{"formula": "mercury zinc telluride (Hg3Zn4Te7)", "sg": "R3m, No. 160", "case": "R3m site ordering, fraction of unlike pairs = 29%", "xc": "PET-OMat-S (machine-learned potential)", "energy measured from that of the R3m ordering with an unlike-pair fraction of 43% [meV/atom]": -0.020}